formula  space group  system  functional  work function [eV]
ThCr2Si2-type SrCo2Si2  I4/mmm  (001) surface, no spin  r²SCAN  1.73
(31-2)-oriented Co2Ni5 surface  C2/c, no. 15  -  r²SCAN+rVV10  4.87
(001)-oriented HoCr4Al8 surface  I4/mmm, no. 139  -  r²SCAN  3.76
(123)-oriented AgSn2Se3 surface  Immm, no. 71  -  r²SCAN+rVV10  4.75
(101)-oriented MnGa2 surface  P-1, no. 2  -  r²SCAN  4.30
antiperovskite Nd3PbN  Pm-3m  (110) surface  r²SCAN  2.48
(310)-oriented antiperovskite Y3InC surface  -  -  r²SCAN+rVV10  2.99
OsSi  Pm-3m  (100) surface  DFT-LDA  4.70
(11-20)-oriented BaCu4Ge2 surface  R-3m, no. 166  -  r²SCAN  3.43
(10-10)-oriented NiAs-type niobium monosulfide surface  -  -  r²SCAN+rVV10  4.16
(310)-oriented Zr2NbSi2 surface  P4/mbm, no. 127  -  r²SCAN  4.03
(201)-oriented Ba3Sn2 surface  P4/mbm, no. 127  -  r²SCAN  2.71
(001)-oriented Zr5NiSb9 surface  P4/n, no. 85  spin-unpolarized  r²SCAN  4.92
Au6InAl2  C2/c  (10-1) surface  r²SCAN+rVV10  4.53
TbNb2Al4  I4/mmm  (101) surface  r²SCAN  4.50
(100)-oriented La3ZnN surface  Pnma, no. 62  -  r²SCAN  2.33
(201)-oriented YPtGa surface  Pnma, no. 62  -  r²SCAN  3.55
CuNi2O4  Fd-3m  (100) surface  r²SCAN  5.35
(130)-oriented ScNiCu surface  Cmcm, no. 63  spin-unpolarized  r²SCAN  3.82
(100)-oriented Sc2Te surface  Pnma, no. 62  -  r²SCAN+rVV10  3.80
CsCl-type LaTl  Pm-3m  (321) surface  r²SCAN+rVV10  3.11
(10-10)-oriented Mg2SbN surface  P63/mmc, no. 194  -  r²SCAN  3.90
Zr3Ge2  P4/mbm  (100) surface  r²SCAN  3.62
Rh2HfIn  I4/mmm  (112) surface  r²SCAN  4.36